Calculated properties

* Li4Rh8SbTe3 (space group Pm-3m): r2SCAN+rVV10 heat of formation -0.44 eV/atom
* HfZrS6 (space group Pm): r2SCAN+D4 crystallographic density Dx 4.59 g/cm³, energy above the lowest-energy combination of other phases 0 meV atom⁻¹
* Ge3Te4 (space group R-3m): r2SCAN+rVV10 crystallographic density Dx 6.34 g/cm³, energy above the lowest-energy combination of other phases 29 meV atom⁻¹, cohesion energy 3.20 eV/atom, Fermi-level density of states 0.61 per eV per atom
* LaGdN2 (space group R-3m): r2SCAN+rVV10 heat of formation -1.70 eV/atom
* AgCoF6 (space group P-1): r2SCAN+U heat of formation -1.64 eV/atom
* AuCu2 (space group Cmcm): DFT (r2SCAN) bulk modulus 159 GPa
* orthorhombic BeSiN2 (space group Pna21): DFT (r2SCAN) calculated band gap Eg 5.80 eV
* CoMn2Pb3 (space group Cmmm): DFT (r2SCAN) calculated band gap Eg 0.00 eV
* HfPd (space group Pm-3m), (110) surface: DFT-LDA surface energy per unit area 1.73 J/m²
* CdPt2U2 (space group P4/mbm): DFT (r2SCAN) largest atomic magnetic moment 2.24 Bohr magnetons, saturation magnetization 0.00 T, unsigned degree of spin polarisation at EF 0.00 %, ferromagnetic stabilization energy relative to the lowest competing magnetic order -24 meV per magnetic atom
* SiW2 (space group I4/mcm): DFT (r2SCAN) shear modulus 145 GPa, E 375 GPa
* BiNaTe2 (space group R-3m): DFT (r2SCAN) bulk modulus 30 GPa
* cadmium phosphorus triselenide (space group R-3): DD-r2SCANH with spin-orbit coupling DD-r²SCANH Eg(min. direct) − Eg(fundamental) 0.09 eV
* La17MoO36Sc6 (space group P1): hybrid DFT (HSE06) (remark: the magnetic order is undecided) net magnetic moment μ 0.05 μB/atom
* chalcopyrite As2MgSn: the study of doping limits (r2SCAN+rVV10, against HSE06's band edges) E_CBM − E_pin for n-type doping -0.20 eV, p-type doping limit relative to the valence band maximum 0.36 eV, max(n-type doping limit below CBM, p-type doping limit above VBM) 0.36 eV
* HfMgSc2 (space group P-6m2): r2SCAN, with faces that a learned potential relaxed and DFT didn't 5 nm particle formation energy from slabs optimized with a machine learning potential rather than DFT 0.281 eV/atom
* Sm4RhCu3 (space group Pmm2), (001) surface: RPBE adsorption energy of atomic oxygen at the GGA-RPBE level -2.01 eV, E_ads of CO (RPBE) -1.25 eV, O adsorption energy minus CO adsorption energy (RPBE) -0.76 eV
* AgAsSe (space group Pnma): r2SCAN+rVV10 average volume per atom 25.1 Å³/atom
* Ca2Ge7O16 (space group P-4b2), (2 0 1) surface plane: band alignment (HSE06, as a correction to r2SCAN) (remark: about 1.2 eV less on a face of like energy) ΔEc vs cubic SiC (HSE06) 1.22 eV, HSE06 limiting barrier height for carriers from cubic SiC at the most stable facet 1.22 eV
* Al6Ge5 (space group R-3c): DFT (r2SCAN) crystallographic density Dx 3.95 g/cm³, energy above the lowest-energy combination of other phases 47 meV atom⁻¹, cohesion energy 3.68 eV/atom
* Ga7Pd3 (space group Im-3m): DFT (r2SCAN) average volume per atom 16.9 Å³/atom
* DySbTe2Se (space group R3m): r2SCAN+rVV10 average volume per atom 31.4 Å³/atom
* Ag2HgSiSe4 (space group I-42m): r2SCAN+rVV10 degree of elongation of the equilibrium particle shape 1, flatness of the minimum-surface-energy crystal shape 1.117, Wulff-averaged surface energy 0.38 J/m², energy of formation of a 5 nm nanocrystal -0.209 eV/atom, particle sphericity from the Wulff construction 0.91
* GeZr3 (space group P42/n), (1 1 1) surface plane: r2SCAN+rVV10 surface energy per unit area 2.08 J/m²